Task: estimate the scalar-relativistic r2SCAN result for the Kr–Ag pair (neutral atoms, isolated) (lowest state found, V(r)/(Z_1Z_2e²/4πε_0r)) (remark: not checked against measurements).
Answer: Coulomb screening function at an internuclear distance of 0.7 Å 0.0241, Coulomb screening function at an internuclear distance of 0.8 Å 0.0169, Coulomb screening function at an internuclear distance of 0.9 Å 0.0117, Coulomb screening function at an internuclear distance of 1 Å 0.00801, Coulomb screening function at an internuclear distance of 1.1 Å 0.00557 and Coulomb screening function at an internuclear distance of 1.2 Å 0.00393

Q: What does r2SCAN on HSE06 geometries give for a titanium monovacancy (V_Ti) in anatase (titanium dioxide) (charge 0, spin 1, about C1 symmetry, nucleus: Ti with 6 O at 1.77 to 2.47 Å, 3.36 Å from the atom with the most spin) (remark: the state is in doubt; in a test radical the isotropic part was over 25% off the all-electron value)?
A: The isotropic hyperfine parameter a for ⁴⁷Ti is 0.18 MHz and the A_dip(⁴⁷Ti) (A∥ = A_iso + 2A_dip) is -0.45 MHz.

Q: What does ωB97X-D3(BJ) give for gaseous InCl2(OEt)⁺ (doublet, cation of: dichloro(ethoxo)indium) (remark: the ion is at best metastable)?
A: The r(In-Cl) (center to ligand) is 2.231 Å, the interatomic distance d(In-O) is 2.200 Å, the angle between two In–Cl bonds is 153 degrees, the smallest angle subtended at indium by its chlorine and oxygen neighbours is 103 degrees and the largest Cl–In–O bond angle is 104 degrees.

Task: estimate the r²SCAN result for an O atom (neighbours Ga at 1.88 Å (which has 4 O), In at 2.09 Å (5 O), In at 2.18 Å (5 O), In at 2.58 Å (6 O); 2.48 Å from the defect) at an O vacancy (charge +2; the missing O was bonded to 3 In; nearest metals In at 2.3 Å, In at 2.3 Å, In at 2.5 Å, In at 3.1 Å and In at 3.2 Å) in amorphous In-Ga-Zn-O (In:Ga:Zn = 10:1:1) (remark: such values missed their lab check; a learned potential made the glass).
Answer: ¹⁷O quadrupolar coupling constant C_Q 3.30 MHz and EFG asymmetry parameter η 0.53

Q: What does r²SCAN give for tetragonal P42/nmc HfO2 with Si substituting 6.25% of the cations (polar-phase (111) in-plane lattice, ε_∥ = -1%, this phase in its lowest-energy epitaxial orientation, single quasirandom Hf30Si2O64 supercell) (remark: the same calculation in r2SCAN+rVV10 missed its lab check; the tetragonal cell is distorted, and is tetragonal only on average; linear only in small fields; functionals disagree widely)?
A: The mean strain-clamped static permittivity, electronic plus ionic is 33.3, the static ε^S_33 in the film frame, fourfold axis at ~55° to the film normal is 33.8, the lowest principal static dielectric constant at constant strain is 19.5, the intermediate principal value of the clamped static dielectric tensor is 31.0 and the largest principal static dielectric constant at fixed strain is 49.3.

Q: What does transition-state theory on HSE06-D3(BJ)//r2SCAN+rVV10 give for the reaction O-H* + hexyne → O-(hexyne·H)* (hexyne = 3-hexyne) on hydroxylated m-ZrO2(-111), bridging OH coverage 4.5 nm⁻² (supercell area 1.33 nm², p_gas = 10 Pa) (remark: r2SCAN+rVV10 missed its lab check on sticking probabilities; a lower path may exist; the product can fall back, so it assumes a further step that takes 1 s)?
A: The lg(r_net / s⁻¹) per site, competing pathways excluded, T = 150 °C is -5.0, the lg(r_net / s⁻¹) per site, competing pathways excluded, T = 250 °C is -4.2, the lg(r_net / s⁻¹) per site, competing pathways excluded, T = 350 °C is -4.3 and the lg(r_net / s⁻¹) per site, competing pathways excluded, T = 450 °C is -5.6.

Task: estimate the HSE06 ΔSCF on r2SCAN+rVV10 geometries result for a C atom (bonded to 3 H and C; one of 4 alike) of intact adsorbed Si(OEt)4 on clean (100) surface of silicon with p(2×2) ordering of buckled dimers (coverage 0.85 × 10¹⁴ cm⁻²) (remark: not checked against measurements; at best metastable, as a reacted form is lower).
Answer: core-level C 1s binding-energy shift (relative to C bonded to 3 H and C in gaseous Si(OEt)4) -0.25 eV

Q: What does PBEsol + non-self-consistent spin-orbit coupling on rescaled r2SCAN geometries give for a self-supporting film (orientation (11-20), thickness 0.65 nm) of palladium silicide [P-62m] ([1-100] transport at 300 K, asymmetrically terminated film of 10 atomic planes, Pd outermost on top with the next Pd plane 0.44 Å below the cut) (remark: not checked against measurements)?
A: The width-normalized ballistic conductance at ΔE_F = -0.2 eV is 4.00 G₀/nm, the width-normalized ballistic conductance at ΔE_F = -0.1 eV is 3.97 G₀/nm, the width-normalized ballistic conductance at ΔE_F = +0.1 eV is 3.01 G₀/nm and the width-normalized ballistic conductance at ΔE_F = +0.2 eV is 2.61 G₀/nm.

Q: What does rev-vdW-DF2//r2SCAN+rVV10 give for the etch step HCl(g) → Cl (on 1 Hf) + H (on 1 O) (HCl splitting its H-Cl bond, starting over Hf and O) on hydroxylated monoclinic HfO2(-111) slab with surface densities of 2.3 terminal OH, 2.3 bridging OH and 2.3 H2O per nm² (periodic surface cell, 1.31 nm² in area) (remark: not checked against measurements)?
A: The energy change from the separated reactants to the product is -1.32 eV and the ΔE of the same dissociation (separated reactants → most stable product found, not necessarily bonded as written) is -1.41 eV.

Q: What does r2SCAN ΔSCF on r2SCAN+rVV10 geometries give for a surface Ti atom (bonded to 8 Si, and to F of the adsorbate; 2.1 Å below the adsorbate-free surface's top heavy atom) beside intact adsorbed MoF6 on bare C54-TiSi2(001) (coverage 0.64 per nm²) (remark: its lab check passed, but had no case like this; the thin slab distorts; the surface is metastable, as it has a lower form; partly dissociated, with a bond stretched by over 18%; its calibration, in a metal, may not carry over; at best metastable, as a reacted form is lower; a bond of the surface opens)?
A: The Ti 2p3/2 core-level binding energy relative to E_F (calibrated against one experimental peak) is 453.95 eV.

Task: estimate the PBEsol result for rock-salt-structured MgO with Mg-site Be substitution (1 in 16 f.u.) ((111) film coherently strained by +1% in plane, Cm space group) (remark: not checked against measurements).
Answer: energy of the strained cell relative to the stress-free cell 4.0 meV per formula unit and ⟨σ_∥⟩ (tension positive) 3.5 GPa

Task: estimate the r²SCAN result for S on N's site next to interstitial N in wurtzite GaN [P63mc] (charge 0, Cs symmetry, local vibrational mode: the 3rd highest of 4, an asymmetric Ga-S-Ga stretch, in a phonon gap) (remark: its lab check passed, but had no case like this).
Answer: harmonic vibrational frequency 524 cm⁻¹ and vibrational frequency in the harmonic approximation with the defect's sulfur-32 replaced by sulfur-34 514 cm⁻¹

Task: estimate the RPBE ΔSCF on r2SCAN+rVV10 geometries result for a Cl atom (in AlCl2; bonded to Al; Cl-Al 2.12 Å) of reacted AlCl3 (split into AlCl2 (on O) and Cl (on Mo)) on O(2×1)/Mo(110) with threefold-hollow adsorption at θ_O = 0.5 (coverage 0.89 × 10¹⁴ cm⁻²) (remark: not checked against measurements; other products may be lower).
Answer: ΔBE(Cl 2p3/2) vs. Cl bonded to Al in AlCl3(g) (adsorbate-free surface work function Φ added) -2.43 eV

Q: What does transition-state theory on optB88-vdW//r2SCAN+rVV10 give for the reaction O-H* + Ru(tmm)(CO)3 → O-Ru(CO)3(tmm·H)* (Ru(tmm)(CO)3 = tricarbonyl(trimethylenemethane)ruthenium) at a full inhibitor layer of (tert-butyl)(dimethylamino)dimethylsilane (bound by SiMe2(tBu)(NMe2) + H* → SiC6H15* + C2H7N; 2.1 per nm²) on a-SiO2 with a surface OH coverage of 4.1 per nm² (supercell area 1.45 nm², p_gas = 10 Pa) (remark: not checked against measurements; from a constrained structure, not a true saddle; one patch of a glass that a learned potential made; the slab has a lower form; with estimated vibrations)?
A: The Arrhenius activation energy of the surface reaction starting from the adsorbed state at 250 °C is 1.64 eV, the lg(k/s⁻¹) for the reaction starting from the adsorbed state, 250 °C is -3.9, the log10(k_rev/s⁻¹) at 250 °C is 6.2 and the log10 of the forward turnover frequency in s⁻¹ at 250 °C, neglecting the reverse reaction is -9.6.

Task: estimate the PBE0-D3(BJ)//ωB97X-D3(BJ) result for the gas-phase abstraction Ru(Me-amd)2(CO)2 + H → Ru(CH3NC(CH2)NCH3)(Me-amd)(CO)2 + H2 (Me-amd: N,N'-dimethylacetamidinate) (remark: the same calculation in ωB97M-V missed its lab check on transition metals' reaction enthalpies).
Answer: 298 K reaction enthalpy -31.8 kJ/mol

Task: estimate the HSE06 result for an interstitial N2 molecule in 1:3:2 amorphous In-Ga-Zn oxide (ratio In:Ga:Zn) (adjacent to a void, where the charge 0 state is an N2 molecule with one N bound to Zn (2.29 Å) and one bound to no metal, Fermi energy at the conduction band edge, relative to gaseous N2) (remark: a learned potential made the glass; not checked against measurements; without dispersion; one site in one model).
Answer: energy of formation for charge state 0 1.94 eV